Calculated properties

We ran LAK on r2SCAN geometries on a Zn atom (bonded to 3 O; to 4 O without the defect; 1.66 Å from the defect) at an O vacancy (charge 0; the missing O was bonded to 1 In and 2 Zn; nearest metals Zn at 1.7 Å, Zn at 1.8 Å, In at 1.8 Å, In at 3.2 Å and Ga at 3.5 Å) in amorphous In-Ga-Zn oxide (In:Ga:Zn = 3:1:2) (remark: such values missed their lab check; a learned potential made the glass) and found that its ⁶⁷Zn quadrupolar coupling constant C_Q is -12.7 MHz. We ran PBEsol on r2SCAN+rVV10 geometries on perovskite BaTiO3:Y,Al (4 Y_Ba + 4 Al_Ti per 8 f.u.) (P1, one SQS, σij = 0, pseudocubic frame with a ≤ b ≤ c) (remark: not checked against measurements) and found that its mean Born effective charge Z*aa of Ba is 2.87 e, its avg. Ba Born effective charge (BEC, bb component) is 2.82 e, its mean Born effective charge Z*cc of Ba is 2.96 e, its mean Born effective charge Z*aa of Y is 4.10 e, its avg. Y Born effective charge (BEC, bb component) is 4.08 e and its mean Born effective charge Z*cc of Y is 3.73 e. We ran PBEsol on r2SCAN geometries on lead on a titanium site at an I2-type (0001) stacking fault in hexagonal Ti in P6_3/mmc (remark: not checked against measurements) and found that its segregation energy at the site closest to the fault plane (negative = bound) is -0.466 eV. When the reaction PH3(g) → PH2* + H* (dissociative adsorption; PH2 goes to the Ga atom and H to the As atom) at two top atoms that face each other across a trough (bare Ga and bare As) on GaAs(110) clean surface (surface supercell of 1.35 nm²) is calculated with RPBE//r2SCAN+rVV10 (remark: not checked against measurements), the binding energy before reaction (negative if bound) is -0.18 eV and the energy of the product relative to the separated reactants is 0.31 eV. We ran harmonic transition-state theory on r2SCAN+rVV10//rev-vdW-DF2 on the reaction CH2C(OH)CHCO* → CH2C(O)CHCO* + H* on Pt(111) (remark: the same calculation in rev-vdW-DF2 missed its lab check on barriers) and found that its log10 of the forward rate constant in s⁻¹ at 200 °C is 7.9, its log10 of the forward rate constant in s⁻¹ at 300 °C is 8.8, its log10 of the forward rate constant in s⁻¹ at 400 °C is 9.4, its log₁₀(k_−1/s⁻¹), reverse step, per site with θ = 1 for each reacting adsorbate, T = 300 °C is 7.5 and its common logarithm of the reaction probability per molecule striking the surface from the gas at 300 °C is 0.0. We ran r2SCAN+rVV10 on the etch step (*C)3Si• + SF6(g) → (*C)3SiF + SF5(g) (the dangling bond taking F from SF6) on 4H-SiC(0001) surface with each topmost Si atom terminated by one H atom (in-plane cell area of 0.98 nm²) (remark: on the hexagonally stacked one of this polytype's two terraces) and found that its Si-F distance at the transition state (a bond that the reaction forms) is 2.46 Å, its fluorine–sulfur separation in the transition state for the bond that breaks is 1.72 Å and its lower limit for the imaginary reaction-coordinate frequency of the activated complex is 369 cm^-1. When an N atom (in C2H6N; bonded to 2 C, and to Ge of the surface) of the adsorbed product of the step Hf(NMe2)3* → Hf(NMe2)2* + NMe2* (earlier: Hf(NMe2)4 dissociates at its bond to NMe2) on bare Ge(100), with buckled dimers (p(2×2)) (coverage 0.78 per nm²) is calculated with r2SCAN+rVV10 (remark: the product may have lower forms), the d(N–C) is 1.45 Å, the nitrogen–germanium bond distance to the surface is 1.88 Å and the height h above the top non-H atom of the adsorbate-free slab is 1.3 Å. We ran DFT-r2SCAN on the 12 non-hydroxyl O atoms (those within 4 Å of the defect) at interstitial H (charge -1; as a hydroxyl; nearest metals Zn at 2.4 Å, Zn at 2.5 Å, Zn at 2.5 Å, Zn at 2.8 Å and Zn at 3.1 Å) in amorphous oxide of Ga and Zn in the atomic ratio 1:5 (remark: not checked against measurements; a learned potential made the glass; it may ionize in a larger cell; metals trap two of the electrons, and in HSE06 such forms are almost never as stable as charge +1; without the cell's charged background, about 0.2 eV higher per unit of positive charge) and found that its average initial-state O 1s BE shift vs. the same atoms in the defect-free cell is -0.06 eV. We ran G0W0@ωB97X-D3(BJ)//ωB97X-D3(BJ) on gaseous SiF3(acac) (name: (acetylacetonato)trifluorosilane) and found that its ionization energy of occupied level 19, counted from the highest, degenerate levels grouped is 18.6 eV. When ZnTe:P (F-43m, N_P = 2.8×10²⁰ cm⁻³, 1.56% of Te sites) (neutral dopant repeated periodically, cell clamped at the dopant-free r2SCAN+rVV10 lattice, SO coupling ignored) is calculated with LAK on r2SCAN geometries (remark: the same calculation in HSE06 missed its lab check), the theoretical doped-minus-undoped band gap difference using the host-like band edges is -0.023 eV. We ran harmonic transition-state theory on r2SCAN+rVV10//rev-vdW-DF2 on Mo(CH2CHCH2)4* → Mo(CH2CHCH2)3(CH2CHCH)* + H* on Mo(110) with 11.4 × 10¹⁴ H atoms/cm² present beforehand (A = 1.75 nm²) (remark: the same calculation in rev-vdW-DF2 missed its lab check on clean surfaces' barriers; may be too fast, as any rise to the separated fragments isn't counted) and found that its log10 of the forward rate constant in s⁻¹ at 200 °C is 8.1, its log10 of the forward rate constant in s⁻¹ at 300 °C is 8.9 and its log10 of the forward rate constant in s⁻¹ at 400 °C is 9.4. When [ZnI2(H2O)2] in water (singlet, tetrahedral structure) is calculated with ωB97M-V/SMD//B3LYP-D4 with no outer waters, the Wiberg bond index (WBI) between Zn and I is 0.33 and the Wiberg bond index for Zn–O(aqua) is 0.10. When a Zn atom (bonded to 4 O; 3.13 Å from the defect) at an O vacancy holding one H (charge +1; as H on metal; the missing O was bonded to 2 Ga and 1 Zn; nearest metals Ga at 1.8 Å, Ga at 1.8 Å, Zn at 2.6 Å, Zn at 3.2 Å and Ga at 3.4 Å) in amorphous mixed oxide of indium, gallium and zinc in the atomic proportions 1:3:6 is calculated with HSE06 on r2SCAN geometries (remark: such values missed their lab check; a learned potential made the glass), the ⁶⁷Zn quadrupolar coupling constant C_Q is -28.8 MHz. When hexagonal Si in P6_3/mmc (hexagonal-diamond structure, in shear on (0001) along [2-1-10], other stresses relaxed) is calculated with DFT-PBEsol (remark: the same calculation in r2SCAN missed its lab check), the ideal shear strength (first maximum of the true stress) is 7.59 GPa. When the aqueous conversion of [Hg(NH2OH)2(H2O)3]²⁺ (distorted square pyramidal, singlet, ligand bound by 2 amine N, protonated at O on N ×2) to [Hg(NH2OH)2(H2O)2]²⁺ (seesaw, singlet, ligand bound by 2 amine N, protonated at O on N ×2) (balanced by liquid water; ligand, in any protonation state: hydroxylamine) is calculated with r2SCAN-D4/SMD//B3LYP-D4 with no outer waters (remark: not checked against measurements), the ΔG° at 25 °C is 7.2 kJ mol⁻¹. We ran r2SCAN+rVV10 on a neutral Ge atom on C's site in C(110):H diamond (surface supercell of 1.07 nm²) and found that its Bader charge of the Ge atom in the top atomic layer is 1.50 e, its Bader charge of the Ge atom in the second atomic layer is 1.66 e, its third-layer Ge Bader charge is 1.69 e, its q(Ge), Bader, 4th atomic layer is 1.70 e and its Ge Bader charge (5th atomic layer) is 1.70 e. We ran r2SCAN+rVV10 on the band of the antisymmetric Hf-Cl stretch of Cl bonded to Hf (one mode per cell) at the reacting site after the step Hf-O-H* + HfCl4 → Hf-O-HfCl3* + HCl (earlier: HfCl4 binds at O-H and loses Cl as HCl, then H2O replaces the grafted group's Cl with OH, releasing HCl (three times)) on α-cristobalite SiO2(101) with 4.9 single silanols per nm² (1.6 nm² cell) (remark: not checked against measurements; the product may have lower forms; less sure, as it couples to atoms that were held) and found that its infrared intensity per cell for polarization perpendicular to the surface is 0.3 km/mol. When the band of the rock of CH3 bonded to C (mixed with the twist of CH2 bonded to C and Zn; the lower in wavenumber of 2 such; 2 modes per cell) at the reacting site before the step O-H* + O-ZnEt* → (O)2Zn* + C2H6 (earlier: ZnEt2 binds at O-H and loses Et as C2H6) on amorphous InGaZnO4 with a surface OH density of 6.9 nm⁻² (simulation cell of 1.2 nm²) is calculated with rev-vdW-DF2 (remark: such values missed their lab check in r2SCAN+rVV10; one small patch, and a learned potential made the glass), the mean harmonic wavenumber weighted by IR intensity is 931 cm^-1. When one He atom in La2O3 with an amorphous structure is calculated with r2SCAN on r2SCAN+rVV10 geometries (remark: not checked against measurements; a learned potential made the glass; in some cells counted from a lower form of the glass, or a structure isn't fully relaxed), the binding energy at the deepest site in the host (free gas as zero, negative if bound, median across 5 cells) is 0.17 eV. We ran HSE06 ΔSCF on an O atom (bonded to 2 Al at 1.69 to 1.82 Å and 1 Ga at 1.84 Å; 3.2 Å from the defect's centre; 0.1 Å into the amorphous Al2O3 from the interface) at an O vacancy with added F (charge +1; 0.7 Å into the amorphous Al2O3 from the interface) in a stack of amorphous Al2O3 on an amorphous InGaZnO4 substrate (remark: atoms' shifts narrowly missed their lab check; one small model of the interface; includes a wider rearrangement of the stack) and found that its EB − ⟨EB⟩ for O 1s (average taken inside the amorphous Al2O3 without the defect) is 0.17 eV. When a Ga atom (bonded to 4 O; 3.44 Å from the defect) (the lower in shift of 2 such) at an O vacancy with one H 2.2 Å away (charge -1; as H on metal; the missing O was bonded to 3 Ga; the metals nearest to the vacant site are Ga at 1.5 Å, Ga at 1.6 Å, Ga at 2.2 Å, In at 3.2 Å and Ga at 3.4 Å) in amorphous In-Ga oxide (In:Ga = 1:5) is calculated with DFT-r2SCAN (remark: not checked against measurements; a learned potential made the glass; metals trap two of the electrons, and in HSE06 such forms are almost never as stable as charge +1; without the cell's charged background, about 0.2 eV higher per unit of positive charge; with the core hole its sign may differ), the initial-state ΔBE(Ga 1s) vs. the Ga mean in the defect-free film is -0.05 eV and the initial-state chemical shift of the Ga 1s XPS binding energy from the same atom's defect-free value is -0.18 eV. We ran r2SCAN+rVV10 on a bilayer of SnSSe (Se-Sn-S from the bottom) on ZrSe2 with its upper layer shifted 1/6 of the cell's long diagonal from AbC CbA stacking (sites lettered from the bottom, anions in capitals, strained to a common lattice, AbC AcB is at 1/3) (remark: not checked against measurements) and found that its ΔE vs. AbC AcB stacking is 50.41 meV per unit cell, its vertical separation between the closest atomic planes of neighboring layers is 3.487 Å and its change in electrostatic potential from the bottom vacuum to the top vacuum is -218.7 mV. We ran B3LYP-D4/C-PCM on the intermediate in the aqueous oxidation of the Si-Ge bond of Si(GeH3)2(OH)-GeH3 (a cluster model of SiGe) by H2O2 with F⁻ (3 further explicit waters, etchant at 1 mol/L, its parts already together, multistep oxidation; at this point: adduct) and found that its Si–Ge distance to the leaving group is 2.401 Å. We ran rev-vdW-DF2 on subsurface interstitial S under the W(110) surface (1.8 S atoms/nm², most stable site 2.15 to 4.3 Å deep) (remark: metastable, as a structure with a displaced host atom lies over 1 eV lower) and found that its S height above the topmost atoms of the clean surface is -4.26 Å, its r(S–nearest W) is 2.11 Å and its AIM atomic charge q_S is -1.19 e. When a free-standing (100) slab, 0.8 nm thick, of cubic AuAl2 in Fm-3m (5 atomic layers, Al-terminated on both sides, T = 300 K, transport along [011]) is calculated with PBEsol + non-self-consistent spin-orbit coupling on rescaled r2SCAN geometries (remark: not checked against measurements), the G_ball/W (ΔEF = -0.2 eV) is 7.50 G₀/nm, the G_ball/W (ΔEF = -0.1 eV) is 8.58 G₀/nm, the G_ball/W (ΔEF = +0.1 eV) is 8.42 G₀/nm and the G_ball/W (ΔEF = +0.2 eV) is 8.26 G₀/nm. When one impact of a neutral 25 eV Ar atom on a-HfO2 with 6.7 OH nm⁻² (perpendicular impact, aimed 1.81 Å laterally from a H atom lying 0.8 Å beneath the top and 1.95 Å from an O atom 1.2 Å beneath the top, 0 K slab) is calculated with r2SCAN molecular dynamics (remark: not checked against measurements; one trajectory, not a mean; a learned potential made the glass), the off-normal exit angle of the reflected Ar projectile is 31 deg and the scattering angle θ of reflected argon (from the direction of incidence) is 149 deg. When an O atom (of a hydroxyl; neighbours Ga at 1.92 Å (which has 4 O), In at 2.17 Å (6 O), In at 2.46 Å (6 O); H at 0.998 Å; 1.0 Å from the defect) at interstitial H (charge +1; as a hydroxyl; nearest metals Ga at 2.5 Å, In at 2.6 Å, Ga at 2.6 Å, In at 2.7 Å and In at 2.8 Å) in amorphous In-Ga-Zn oxide (In:Ga:Zn = 3:2:1) is calculated with LAK on r2SCAN geometries (remark: such values missed their lab check; a learned potential made the glass), the ¹⁷O quadrupolar coupling constant C_Q is -4.68 MHz and the quadrupole asymmetry parameter η is 0.38. When C2H5* → CH3CH* + H* on Hf/N-terminated HfN(100) is calculated with r2SCAN+rVV10//rev-vdW-DF2 (remark: the same calculation in rev-vdW-DF2 missed its lab check), the forward activation barrier from the adsorbed reactant is 1.49 eV. We ran r2SCAN+rVV10 on the short-circuited TaN(111)/Pca2_1-Hf0.5Zr0.5O2(001)/TaN(111) heterostructure with each electrode terminated by its Ta plane (8 cation layers thick, ordered alloy, rock-salt TaN strained to match the film, abrupt interfaces, single domain, polarization referenced to cubic fluorite, 1/2 extra H per outermost cation at the top interface, polarization pointing away from that interface) (remark: not checked against measurements) and found that its Pz(mid-film structure) − Pz(cubic fluorite) at zero field is 62.5 μC/cm², its electric displacement D at the film center is 64.9 μC/cm², its out-of-plane strain at the film center relative to bulk with the same in-plane lattice parameters is -0.4 % and its mean cation–anion relative polar displacement along the plane normal in the bulk is 0.29 Å. When an O atom (of a hydroxyl; neighbours Ga at 1.86 Å (which has 4 O), Zn at 1.97 Å (4 O); H at 0.986 Å; 0.99 Å from the defect) at interstitial H (charge +1; as a hydroxyl; nearest metals Ga at 2.4 Å, Zn at 2.4 Å, Ga at 2.7 Å, Ga at 2.7 Å and Zn at 2.9 Å) in amorphous Ga-Zn oxide (Ga:Zn = 1:1) (1 eV broadening, energy scale calibrated to ZnO's measured peak) is calculated with r2SCAN with a full core hole (remark: not checked against measurements; a learned potential made the glass; includes a lasting rearrangement of the glass), the O K-edge XANES peak cross-section (only peak) is 1.45 Mb. We ran DFT-r2SCAN on the Ni_Si defect in zircon-type HfSiO4 and found that its number of unpaired electrons in the -1 charge state is 3, its number of unpaired electrons in the -2 charge state is 2, its on-site magnetic moment of Ni in the -1 charge state, integrated over the PAW sphere is 1.95 μ_B and its on-site magnetic moment of Ni in the -2 charge state, integrated over the PAW sphere is 1.61 μ_B. When an In atom (neighbours O at 2.09, 2.15, 2.17, 2.18, 2.20 and 2.30 Å; nearest metal In at 3.04 Å; 4.76 Å from the defect) at an O vacancy (charge +1; the missing O was bonded to 3 Ga; nearest metals Ga at 1.6 Å, Ga at 1.8 Å, Ga at 2.1 Å, In at 3.1 Å and Ga at 3.6 Å) in amorphous oxide of In and Ga in the atomic ratio 1:2 is calculated with HSE06 on r2SCAN geometries (remark: not checked against measurements; a learned potential made the glass; it may ionize in a larger cell; this method's Ga and In couplings were 30 to 70% too small in two measured radicals; the isotropic part lacks core polarization; this form is never the stable one in HSE06), the isotropic hyperfine parameter a for In-115 is 90.0 MHz, the smallest-magnitude eigenvalue of the In-115 hyperfine matrix is 88.0 MHz, the ¹¹⁵In HFCC (intermediate-magnitude principal component) is 89.0 MHz and the principal ¹¹⁵In hyperfine coupling constant of greatest magnitude is 93.0 MHz.